1. Sr2Ge2SeS3 in P21: r2SCAN+rVV10 density 4.25 g cm⁻³, cohesion energy 4.39 eV per atom
2. Na2SrZnSb2 in Pmn21: DFT-r2SCAN density 4.24 g cm⁻³, decomposition energy ΔEd (compound minus competing phases) 28 meV atom⁻¹, cohesion energy 2.46 eV per atom
3. MoS3 in P-1: HSE06+D3 density 4.07 g cm⁻³, decomposition energy ΔEd (compound minus competing phases) 280 meV atom⁻¹
4. CoVO3 in P-1: r2SCAN+U density 5.21 g cm⁻³, decomposition energy ΔEd (compound minus competing phases) 15 meV atom⁻¹
5. LiCu2Al in Fm-3m: DFT-r2SCAN density 5.39 g cm⁻³, decomposition energy ΔEd (compound minus competing phases) -13 meV atom⁻¹, cohesion energy 3.45 eV per atom, DOS at EF 0.27 per eV per atom
6. lenaite (AgFeS2): r2SCAN+rVV10 density 4.63 g cm⁻³, decomposition energy ΔEd (compound minus competing phases) 7 meV atom⁻¹, cohesion energy 3.98 eV per atom [expt.: density = 4.53 g/cm³ (chalcopyrite)]
7. CaTh2Cu2P4 in R-3m: DFT-r2SCAN density 6.52 g cm⁻³, decomposition energy ΔEd (compound minus competing phases) 22 meV atom⁻¹, cohesion energy 5.13 eV per atom
8. GaAlCl4 in P4/nbm: r2SCAN+D4 density 2.48 g cm⁻³
9. La3AlO in Pm-3m: r2SCAN+rVV10 density 6.04 g cm⁻³, decomposition energy ΔEd (compound minus competing phases) -34 meV atom⁻¹, cohesion energy 5.34 eV per atom, DOS at EF 0.48 per eV per atom
10. SnPO3F in Cc: DFT-PBEsol density 3.28 g cm⁻³
11. Li9Br7Cl2 in Fm-3m: r2SCAN+rVV10 density 3.31 g cm⁻³, decomposition energy ΔEd (compound minus competing phases) 7 meV atom⁻¹, cohesion energy 3.35 eV per atom
12. ThAl2C2 in P-3m1: vdW-DF-cx density 7.59 g cm⁻³, DOS at EF 0.24 per eV per atom
13. K2SrBe2F8 in R-3m: DFT-r2SCAN density 3.28 g cm⁻³, cohesion energy 5.00 eV per atom
14. BaAl2S4 in I422: DFT-r2SCAN density 2.94 g cm⁻³, decomposition energy ΔEd (compound minus competing phases) 11 meV atom⁻¹, cohesion energy 4.73 eV per atom
15. Ti3C2O in P63/mmc: DFT-r2SCAN density 5.01 g cm⁻³, decomposition energy ΔEd (compound minus competing phases) 36 meV atom⁻¹, cohesion energy 6.98 eV per atom, DOS at EF 0.29 per eV per atom
16. PtAg in P-6m2: DFT-r2SCAN density 15.66 g cm⁻³, decomposition energy ΔEd (compound minus competing phases) 11 meV atom⁻¹, cohesion energy 4.35 eV per atom, DOS at EF 0.39 per eV per atom
17. Mg2Al in P-62m: DFT-PBE density 2.03 g cm⁻³, decomposition energy ΔEd (compound minus competing phases) 17 meV atom⁻¹, cohesion energy 2.14 eV per atom, DOS at EF 0.41 per eV per atom
18. SbOF in Ama2: r2SCAN+D4 density 5.24 g cm⁻³
19. Ca3Cu2O4Cl2 in I4/mmm: optB86b-vdW density 4.06 g cm⁻³, decomposition energy ΔEd (compound minus competing phases) 0 meV atom⁻¹, DOS at EF 0.14 per eV per atom
20. LiAlO2 in P63mc: DFT-r2SCAN density 3.37 g cm⁻³ [expt.: LiAlO2 (phase not stated): density = 2.55 g/cm³]
21. CsCdIn2 in Cmcm: r2SCAN+rVV10 density 5.09 g cm⁻³, decomposition energy ΔEd (compound minus competing phases) 169 meV atom⁻¹, cohesion energy 1.92 eV per atom, DOS at EF 0.50 per eV per atom
22. CsPt2Bi2 in I4/mmm: DFT-PBE density 9.54 g cm⁻³, decomposition energy ΔEd (compound minus competing phases) 46 meV atom⁻¹, cohesion energy 3.62 eV per atom, DOS at EF 0.49 per eV per atom
23. Zr6RhBi2 in P-62m: DFT-r2SCAN density 8.74 g cm⁻³, decomposition energy ΔEd (compound minus competing phases) -48 meV atom⁻¹, cohesion energy 5.43 eV per atom, DOS at EF 0.61 per eV per atom
24. KAgBr4 in I4/mcm: r2SCAN+rVV10 density 4.02 g cm⁻³, decomposition energy ΔEd (compound minus competing phases) 91 meV atom⁻¹, cohesion energy 2.42 eV per atom
25. LiSb3O7 in Pc: r2SCAN+rVV10 density 6.31 g cm⁻³, decomposition energy ΔEd (compound minus competing phases) 20 meV atom⁻¹, cohesion energy 4.43 eV per atom
26. BaC6 in R-3m: DFT-r2SCAN density 4.08 g cm⁻³, decomposition energy ΔEd (compound minus competing phases) -32 meV atom⁻¹, cohesion energy 6.96 eV per atom, DOS at EF 0.21 per eV per atom
27. rhombohedral double perovskite Ba2BiSbO6: DFT-r2SCAN density 7.41 g cm⁻³, decomposition energy ΔEd (compound minus competing phases) -42 meV atom⁻¹, cohesion energy 4.83 eV per atom
28. Ti(SCN)2S in P1: r2SCAN+rVV10 density 2.12 g cm⁻³, decomposition energy ΔEd (compound minus competing phases) 324 meV atom⁻¹, cohesion energy 5.16 eV per atom
29. Hf4SbTe3 in P-6m2: rev-vdW-DF2 density 10.81 g cm⁻³, DOS at EF 0.425 per eV per atom
30. LuBr2 in P-3m1: r2SCAN+rVV10 density 6.87 g cm⁻³, decomposition energy ΔEd (compound minus competing phases) 175 meV atom⁻¹, cohesion energy 4.17 eV per atom, DOS at EF 0.51 per eV per atom
31. tetragonal TlReO4: r2SCAN+rVV10 density 7.18 g cm⁻³, decomposition energy ΔEd (compound minus competing phases) -154 meV atom⁻¹, cohesion energy 5.28 eV per atom [expt.: TlReO4 (phase not stated): density = 6.89 g/cm³]
32. TmPtGa in Pnma: DFT-r2SCAN density 12.80 g cm⁻³, decomposition energy ΔEd (compound minus competing phases) -71 meV atom⁻¹, DOS at EF 0.45 per eV per atom